Simulation summary

| formula | symmetry | system | theory | result |
|---|---|---|---|---|
| Na3CaMg5Al3P8 | #1 | - | r2SCAN meta-GGA | bulk modulus K 52 GPa |
| Zn9In(CN2)10 | #1 | - | r2SCAN meta-GGA | mean atomic volume 13.2 Å³/atom |
| FeNi2Rh3 | Cmmm | interstitial H | r2SCAN meta-GGA | net spin moment change of the simulation cell after inserting one hydrogen atom 0.07 μ_B; loss of net moment upon insertion of a single hydrogen atom -0.07 μ_B |
| NaAgBeSiS4 | #20 | - | r2SCAN meta-GGA | ΔHf -0.87 eV per atom |